First-principles data

CdBeSe₂ (space group P4̄m2)
functional: r2SCAN meta-GGA
remark: doubtful: the cell and its end members may not have kept one structure
enthalpy of mixing ΔH_mix from the F4̄3m end members BeSe and CdSe: 77.51 meV atom⁻¹